DFT results

A neutral Te vacancy (next to 2 Pb and 4 Sn) in PbSnSTe (P-1) (32-atom cell, from the pure elements) was studied in r2SCAN+SOC (remark: doubtful: it includes the strain energy of another functional's geometry), where its formation energy equals 1.5 eV. Within PET-OMat-S (machine-learned potential), a neutral Mg-on-Na antisite defect (Mg(Na)) in NaMg2AlS4 (sodium magnesium aluminum sulfide) (#121) (vs. pure elements, 64 atoms/cell) is found to have a formation energy of 0.1 eV. Within LDA, a neutral vacant Zr site (Va(Zr)) (site 1 of 3) in Zr10Si7 (zirconium silicide) (#162) (34-atom host supercell, Si-rich regime) (remark: doubtful: it includes the strain energy of another functional's geometry) is found to have a formation energy of 2.2 eV. A neutral vacant Zn site (Va(Zn)) (site 4 of 6) in ordered ZnS0.125Se0.875 (#1) (vs. pure elements, 32 atoms/cell) was studied in LDA (remark: doubtful: it includes the strain energy of another functional's geometry), where its formation energy equals 3.4 eV. Within r2SCAN, a neutral vacant La site (Va(La)) in intermetallic LaIr3Ni2 (#191) (vs. pure elements, 36 atoms/cell) is found to have a formation energy of 6.5 eV. Within r2SCAN+SOC, a neutral Hg-on-Cd antisite defect (Hg(Cd)) in CdHg3S2Te2 (#38) (vs. pure elements, 32 atoms/cell) (remark: doubtful: it includes the strain energy of another functional's geometry) is found to have a formation energy of 0.9 eV. Within r2SCAN+D3(BJ)-ATM, a neutral vacant N site (Va(N)) (site 1 of 4) in Hf5ZrN4O6 (#8) (vs. pure elements, 32 atoms/cell) is found to have a formation energy of 5.1 eV. Within HSE06, a neutral P-on-Cu antisite defect (P(Cu)) (next to 10 Cu and 2 P) in Cu7P (copper phosphide) (#225) (32-atom host supercell, Cu-rich regime) (remark: doubtful: it includes the strain energy of another functional's geometry) is found to have a formation energy of 0.7 eV. A neutral vacant Rb site (Va(Rb)) in RbBe4As3 (rubidium beryllium arsenide) (#123) (vs. pure elements, 32 atoms/cell) was studied in MACE-MPA-0 (machine-learned potential), where its formation energy equals 1.2 eV. A neutral Pt vacancy in CaYPt2 (P4/mmm) (32-atom cell, from the pure elements) was studied in PET-MAD-S 1.6 (machine-learned potential), where its formation energy equals 1.9 eV. Within SG4, a neutral vacant Zr site (Va(Zr)) (next to 3 Mg and 9 Zr) in intermetallic Mg3Zr4 (#176) (28-atom host supercell, Zr-rich regime) is found to have a formation energy of 2.6 eV. A neutral Pd-on-Mg antisite defect (Pd(Mg)) in SrMgPdSi2 (strontium magnesium palladium silicide) (#119) (vs. pure elements, 25 atoms/cell) was studied in SevenNet-0 (machine-learned potential), where its formation energy equals -1.1 eV. A neutral vacant W site (Va(W)) (site 1 of 4) in intermetallic Ta2W4Mo (#8) (vs. pure elements, 28 atoms/cell) was studied in HSE06 (remark: doubtful: it includes the strain energy of another functional's geometry), where its formation energy equals 4.8 eV. Within SevenNet-0 (machine-learned potential), a neutral W vacancy (site 5 of 6) in HfTiW14 (Cmmm) (32-atom cell, from the pure elements) is found to have a formation energy of 3.3 eV. Within PET-MAD-S 1.6 (machine-learned potential), a neutral vacant Mg site (Va(Mg)) in Ba2MgP2 (barium magnesium phosphide) (#72) (vs. pure elements, 30 atoms/cell) is found to have a formation energy of 2.5 eV. A neutral vacant Bi site (Va(Bi)) in SrCuBiS3 (strontium copper bismuth sulfide) (#63) (vs. pure elements, 36 atoms/cell) was studied in MACE-MPA-0 (machine-learned potential), where its formation energy equals 2.0 eV.